{"formula": "polar Pca2₁ phase of HfO2 with 9.38 cat.% Y and 9.38 cat.% V", "case": "stress-free, one quasi-random Hf26Y3V3O64 cell", "xc": "r²SCAN+rVV10", "remark": "the cell is held, and may deform if free", "⟨Z*⟩ of Y [e]": 4.04, "⟨Z*⟩ of Hf [e]": 5.27, "⟨Z*⟩ of V [e]": 5.56, "⟨Z*⟩ of O [e]": -2.59}